Calculated properties

With HSE, we obtain for the (001) surface of YScN2 in I41/amd (13.9 Å film) an electron affinity χ of 2.69 eV.
Calculations on ScPtAgZn(110) surface in F-43m, cubic (6.8 Å slab) with HSE (remark: doubtful: it includes the strain energy of another functional's geometry) yield a surface formation energy of 1.14 J/m2.
Calculations on O replacing F (O_F) in LaSF in P-6m2, hexagonal (1 of 18 replaced) with SevenNet-l3i5 (machine-learned potential) yield a substitutional energy of 1.42 eV.
Calculations on a neutral H interstitial in In4NP2As in Pmm2 (32-atom cell, from the pure elements) with HSE (remark: doubtful: it includes the strain energy of another functional's geometry) yield an E_f of 0.47 eV.